Calculated properties

crystal	space group	system	theory	remark	result
ordered Sn₀.₂₅Si₀.₇₅	Cmcm, no. 63	-3% isotropic strain within the (001) plane	GFN1-xTB (tight binding)	-	average volume per atom 23 A^3/atom
Y3InS6	R3	-	r²SCAN	without LO-TO splitting	highest optical phonon frequency at Γ 328 cm^-1
AlInN2	P-4m2	+3% uniaxial strain along [100], other dimensions held	SOGGA11	doubtful	average ε∞ 6.316; isotropically averaged refractive index n(λ → ∞) 2.513
Ag2CuTaTe4	P-42m	-	HSE06	-	calculated smallest valence-to-conduction band gap at the same k-point 2.266 eV